Computed values

At the DFT-r2SCAN level, a random alloy of (Y0.896La0.104)2O3 in Ia-3, no. 206 shows a volume of 15.3 A^3/atom. At the DFT-r2SCAN level, the (0001) surface of Y2AgCuO4 in P-6m2, no. 187 (terminated by half a plane of Ag, with O beneath, from the bulk band edges) shows an ionization energy of 3.73 eV. According to DFT-r2SCAN, the (10-10) surface of NiAs-type rhodium monotelluride (Te-terminated, with 2 Rh beneath) has a specific surface energy of 0.52 J/m². At the DFT-HSE06 level, Sb on Sn's site in Cu2MgSnS4 in I-42m shows a charge-state transition level (+/0) referenced to the VBM of 0.76 eV, a charge-state transition level (+/0) under the CBM of 0.71 eV, a charge-state transition level (0/-) referenced to the VBM of 1.36 eV and a charge-state transition level (0/-) under the CBM of 0.12 eV. At the DD-RSH-CAM level, a Cl-for-Se substitution in PtSnSe in Pca21, no. 29 (remark: further charges may be stable) shows a charge-state transition level (+/0) referenced to the VBM of 0.46 eV and a charge-state transition level (+/0) under the CBM of 0.00 eV. According to DFT-r2SCAN, the (103) surface of LaNiRuSi2 in I-4m2 (ending in Ni over Si) has a work function φ of 3.64 eV. At the r2SCAN+rVV10 level, the (110) surface of Cu3O2(AsF6) in C2/m, no. 12 (terminated by half a plane of F, with O, 2 Cu, O, F and F beneath and, on the other side, terminated by half a plane of F, with 2 F beneath) shows a mean surface energy γ of 0.53 J/m² and a mean surface stress (f_xx + f_yy)/2 (tension positive) of 0.0 N/m. At the DFT-r2SCAN level, a neutral O-site vacancy in LiNbO3-type lithium tantalate (O-rich) shows a formation energy before relaxation of 7.08 eV and a change in net magnetic moment of 0.0 μB.